| Crystal | Symmetry | Case | measured | Method | Remark | CBM depth below vacuum [eV] |
|---|---|---|---|---|---|---|
| galena (PbS) | Fm-3m | (001) surface, 8.8 Å film | PbS (Fm-3m): electron affinity 4.6 eV (300 K) | LAK | - | 3.16 |
| elemental silicon | #12 | (001) face, 11.1 Å thick hydrogen-passivated film | - | DFT-PBE | - | 3.91 |
| wurtzite AlAs | P63mc | (10-10) surface, 3.5 Å film | AlAs (F-43m): electron affinity 3.5 eV (300 K) | DFT (LDA) | - | 3.56 |
| GeSi2 | #15 | (001) face, 9.7 Å thick hydrogen-passivated film | - | AM05 | - | 3.56 |
| WMo2S3Se3 | - | two-dimensional (2D) nanosheet | - | DFT-PBE | doubtful | 4.05 |
| zincblende magnesium selenide | - | (110) face, 8.4 Å thick film | - | HSE06@PBE | - | 3.22 |
| titanium(IV) oxide(B) | - | (100) face, 11.8 Å thick film | TiO2 (phase not stated): electron affinity 4.1 eV (from conduction band minimum versus vacuum) | DFT-HSE06 | - | 4.18 |
| chalcopyrite lithium indium ditelluride | - | (110) face, 9.2 Å thick film | - | DFT-PBE | - | 3.93 |
| LiAgCl2 | #123 | (110) face, 5.3 Å thick film | - | DFT-PBEsol | - | 3.77 |
| dithallium oxide | #166 | two-dimensional (2D) nanosheet, 1L nanosheet | - | DFT-HSE06 | - | 3.80 |
| CaCd2Sb2 | P-3m1 | (10-11) surface, 14.2 Å film | - | DFT-PBEsol | - | 3.96 |
| ferroelectric LiNbO3 | R3c | (11-20) surface, 5.1 Å film | LiNbO3 (R3c): electron affinity 1.5 eV | DFT-PBE | - | 2.80 |
| rutile rhodium(IV) oxide | - | (001) face, 6.2 Å thick film | - | DFT-PBE | - | 5.39 |
| lead difluoride | #19 | (001) face, 16.1 Å thick film | - | DFT-PBEsol | - | 2.43 |
| Cd2HgSeTe2 | #44 | (010) face, 4.6 Å thick film | - | DFT-PBE | - | 3.82 |
| PtAsF | #156 | two-dimensional (2D) nanosheet, 1L nanosheet | - | r2SCAN+rVV10 | doubtful | 4.24 |
| indium(II) telluride | #194 | two-dimensional (2D) nanosheet, 1L nanosheet | - | PBE+D3(BJ) | - | 3.80 |
| 2H-carborundum | - | (10-10) face, 13.3 Å thick hydrogen-passivated film | - | RPBE | - | 2.25 |
| Li3Al2GaO6 | #12 | (010) face, 12.8 Å thick film | - | vdW-DF-C09 | - | 2.59 |
| silicon(IV) oxide | - | (0001) thin film, thickness t ≈ 7 Å | - | DFT-PBE | - | 4.81 |
| dimagnesium silicide | #225 | (110) face, 4.5 Å thick film | - | DFT-r2SCAN | - | 3.03 |
| InGaSbAs | #160 | (11-20) face, 4.3 Å thick film | - | DFT-PBEsol | - | 3.77 |
| Pb2P2S7 | #5 | (001) face, 21.8 Å thick film | - | HSE06@PBE | - | 3.51 |
| 2H-stannic sulfide | #164 | two-dimensional (2D) nanosheet, 2 monolayers | SnS2 (P-3m1): electron affinity 4.16 eV (single crystal, 300 K, slight surface contamination, possible band bending, XPS and IPES) | HSE06@PBE | - | 5.00 |